Simulation summary

Formula & Symmetry & Case & Functional & Remark & CBM effective mass [m_e] \\
\hline
C$_{20}$H$_{10}$N$_2$ & P$\bar{1}$ & - & LDA & - & 3.01 \\
CCl$_2$F$_3$I & Cmce & uniaxial ε_[001] = +2.4%, ε$_⊥$ = 0 & r2SCAN+D3(BJ) & doubtful & 3.13 \\
Ba$_4$Al$_6$O$_{12}$Te & I$\bar{4}$3m & cell parameters taken from Sr$_4$Al$_6$O$_{12}$Te & mBJ & - & 0.47 \\
Au$_2$AlBSe$_4$ & I$\bar{4}$ & - & r2SCAN & - & 0.09 \\
Zr4N4AtI3 & P-1 & - & SOGGA & - & 0.38 \\
K$_2$NaAg$_3$C$_6$ & C2/m & - & PBEsol & - & 0.48 \\
BeHg$_2$Te$_3$ & Cmc2$_1$ & - & TASK & - & 0.09 \\
Cs3AlF6 & I4/mmm & - & vdW-DF-cx & - & 0.44 \\
K2CuC2O6 & Fdd2 & at 6 GPa & PBEsol & doubtful & 8.78 \\
NiMn2TiO6 & R3 & - & r2SCAN & - & 3.12 \\
CuReO$_4$ & I4$_1$cd & - & r2SCAN & doubtful & 6.01 \\
C$_4$H$_{12}$F$_4$O$_2$Se$_2$Sn$_2$ & P$\bar{1}$ & - & r2SCAN+D3(BJ)-ATM & doubtful & 1.61 \\
BaCa2CdSi2O8 & P-3m1 & on the lattice of BaCa2MgSi2O8 & r2SCAN & - & 0.44 \\
TaReTe$_4$ & Pmmn & - & rev-vdW-DF2 & - & 0.94 \\
ordered As$_2$Te$_{1.5}$S$_{1.5}$ & Cm & - & r2SCAN+D3(BJ) & doubtful & 0.27 \\
Ag$_2$LaSbTe$_3$S & Pm & cell parameters taken from Na$_2$LaSbTe$_3$S & HSE06 & doubtful & 0.30 \\